First-principles data

[RPBE//rev-vdW-DF2] surface reaction H2(ad) → 2 H(ad) on Rh(211) with coadsorbed acetylacetonate (acac) at 2.2 nm⁻², 1.78 nm² cell, acac: acetylacetonate: activation energy of the reverse reaction from the separately adsorbed products = 0.47 eV, ETS − E(gas-phase reactant) = -0.03 eV
[RPBE] Ti at the Σ9 (114)[1-10] symmetric tilt grain boundary in bcc W, one solute atom per 0.85 nm² (remark: only its sign in r2SCAN was checked against measurements): ΔW_sep per solute atom (Rice-Wang), solute at the most stable site of either fracture surface, negative for embrittlement = -0.09 eV
[PBE0-D3(BJ)/SMD//B3LYP-D4] the aqueous oxidation of the Ge-H bond of GeH(SiH3)2-H (a cluster model of SiGe) by H2O2 with F⁻, 3 further explicit waters, etchant at 1 mol/L, its parts already together, one-step oxidation (remark: this method missed its lab check): ΔGRC relative to isolated reactants (T = 25 °C) = 21.2 kJ mol⁻¹, Gibbs energy of the transition state relative to the separated reactants (Ge-O forms, H-O forms, Ge-H breaks, O-O breaks and H transfer, 25 °C) = 131.0 kJ mol⁻¹, ΔGPC relative to isolated reactants (T = 25 °C) = -326.8 kJ mol⁻¹
[r2SCAN-D4/SMD//B3LYP-D4] the aqueous cleavage of the Si-N bond of SiF3-NHSiH3 (a cluster model of silicon nitride) by HF2⁻, 4 further explicit waters, etchant at 1 mol/L, an alternative to the lowest path found, associative path (remark: this method missed its lab check; ωB97M-V's Si-N barriers are far below those from measured etch rates): overall free-energy barrier ΔG‡ (25 °C, largest climb from the reactants or any earlier minimum) = 30.5 kJ mol⁻¹
[binary-encounter-Bethe (BEB) theory on G0W0 levels//ωB97X-D3(BJ)] gaseous AcOnBu, name: butyl acetate (remark: this method missed its lab check): maximum total ionisation cross section by electron impact = 19.2 Å²
[r2SCAN ΔSCF on r2SCAN+rVV10 geometries] adsorbate-free Cu(100), C atom (bonded to O and Mo; one of 4 alike) of intact adsorbed Mo(CO)6, 0.99 nm⁻² coverage (remark: its lab check passed, but had no case like this; at best metastable, as a reacted form is lower): C 1s binding energy (referenced to the Fermi level, calibrated to one measured line) = 286.17 eV
[ωB97M-V//r2SCAN+rVV10] H-covered AlN(0001), reaction InCH3(g) + H* → InH(CH3)* (insertion in a surface bond) at a surface Al atom, H on three top atoms in four, 1.00 nm² cell (remark: not checked against measurements; other bonds change too): E(product) − E(separated reactants) = -2.62 eV
[DD-PBE0] O interstitial in amorphous In-Ga-Zn-O (In:Ga:Zn = 2:3:1), site that relaxes to a peroxide ion in charge state 0, with one O bonded to Ga at 1.90 Å and In at 2.16 Å and the second O to Ga at 1.94 Å and Zn at 2.18 Å (remark: a learned potential made the glass; not checked against measurements, and a related check on crystals missed; a single hole may be bound too weakly; one site in one model; includes a lasting rearrangement of the glass): effective two-electron correlation energy (U_eff) = -1.01 eV
[rev-vdW-DF2] isolated Hf_ad on θ-TaN(0001) (clean, Ta termination): distance to the closest Ta atom at the energetically most favorable site = 2.79 Å, adsorption height at the most stable site, measured from the clean surface's topmost atom = 2.15 Å, Bader charge q in the most favorable site = 0.29 e, Hirshfeld spin moment (absolute value) of the adsorbed atom at its global-minimum adsorption site = 0.82 μ_B
[DFT-PBEsol] Re_5 adsorbed on pristine β-Mo2N(001), adsorption only, no surface reaction (remark: the same calculation in r2SCAN+rVV10 missed its lab check; rests on an intact structure that is metastable against reacting with the surface): energy of the non-flat (heaped or upright) geometry referenced to the flat-lying geometry = -1.04 eV
[harmonic transition-state theory on RPBE//rev-vdW-DF2] reaction NiCp2* → Ni(Cp)* + (Cp)* on Al-terminated Ni2Al3(10-11) (remark: DFT didn't follow the whole path; the saddle is mainly another motion than the bond's breaking): log10 kf(200 °C) in s⁻¹ = -0.3, log10 kf(300 °C) in s⁻¹ = 2.0, log10 kf(400 °C) in s⁻¹ = 3.7, log10 of the reverse reaction rate per site in s⁻¹ at unit coverages and 300 °C = -21.5, log10 of the reactive sticking probability at 300 °C = -9.1
[r2SCAN+rVV10] a shorted capacitor of polar (Pca21) Hf0.5Zr0.5O2 (001) between Cu(001) electrodes, 8 cation planes thick, ordered alloy, fcc Cu strained to fit the film, abrupt single-domain model, polarization counted from cubic fluorite (remark: not checked against measurements): electric field across the film thickness (negative when opposing the polarisation) = 2.0 MV/cm